Calculated properties

ordered InSe0.75S0.25 (Cm, monoclinic), isolated sheet, 1-layer by PBE+D3(BJ) (remark: doubtful) => harmonic average of the effective mass of holes over crystal directions 6.268 m0
NbSb2 (niobium antimonide) (C2/m, monoclinic) by PET-OMAD-S (machine-learned potential) => enthalpy of formation -0.3 eV atom⁻¹
Mg2ZnAl2Si3N8 (Pm, monoclinic) by r2SCAN => me* 0.38 m0
ZrTiAl2Sb2 (zirconium titanium aluminum antimonide) (F222, orthorhombic), neutral zirconium monovacancy, 36-atom host supercell by r2SCAN => density of states N(E) averaged over approximately EF ± 0.4 eV 0.489 states/eV per atom
Ge5Si (I-4m2, tetragonal), (100) surface plane, 8.1 Å layer with hydrogen surface passivation by PBE => EA 3.5 eV
greenockite (CdS), (10-10) surface plane, thickness t = 10.7 Å by PBE (remark: doubtful: it includes the strain energy of another functional's geometry) => specific surface energy 0.3 J m-2
CaPbMo2O8 (calcium lead molybdenum oxide) (I-4, tetragonal), neutral interstitial copper, 24-atom host supercell by PBEsol => total spin magnetic moment of the cell 1 μB, maximum site-projected spin moment 0.147 μB
B32 NaTl by PBEsol => lattice parameter along the a axis 7.449 Å, ρ 7.308 g/cm3, average nearest-neighbor distance ⟨dNN⟩ 3.225 Å, shortest interatomic contact 3.225 Å; vs measured: a = 7.47 Å (NaTl type)